r2SCAN predicts that NiAu3 (space group P4/mmm) ((001) biaxial strain, ε∥ = -4.5%, ε⊥ = 0) has a lowest optical phonon at the zone centre (negative if imaginary) of 84.64 cm⁻¹.
r2SCAN gives ordered Ba0.5Ca0.5CuGa (space group P-3m1) a density of 5.317 g/cm³, a mean distance to the nearest neighbour of 2.809 Å, a lattice constant a of 4.463 Å, a lattice constant c of 8.038 Å and a mean distance from the Ba site to its 12 nearest neighbours of 3.567 Å.
PBEsol gives Y3PtZn2 (space group P4/mmm) a bulk modulus of 81 GPa.
SCAN gives Ca2GaSi (space group Amm2) a density of states within about 0.2 eV of the Fermi level of 0.279 states/eV per atom and a mean Fermi velocity of 4.620 10⁵ m/s.
LDA gives LaIr2Al2 (space group I4/mmm) (lattice fixed to that of LaIr2Ga2) a density of states within about 0.2 eV of the Fermi level of 0.503 states/eV per atom.
PBEsol gives NbVMo2 (space group P4/mmm) a bulk modulus of 236 GPa.
r2SCAN gives VRu3 (space group Pm-3m) a phonon-limited resistivity at 300 K of 17.1 μΩ cm.
HSE06 gives HfNb3Zn4 (space group I4/mmm) (remark: without LO-TO splitting) a top optical phonon of 249 cm-1.
TASK predicts that ordered Mg0.5Hg0.5S (space group P3m1) has a calculated band gap of 1.69 eV.
MACE-MPA-0 (machine-learned potential) predicts that RuCu2 (space group Immm) has a volume of 12.7 Å³/atom.
PBEsol gives CaCu2InS4 (space group I-42m) a phonon-limited resistivity at 300 K of 97.2 μΩ cm.
PBEsol+D4 gives SrSbBiO6 (space group P312) a mean electronic relative permittivity of 4.037, a long-wavelength refractive index (mean over directions) of 2.009 and a birefringence (extraordinary less ordinary index) of -0.285.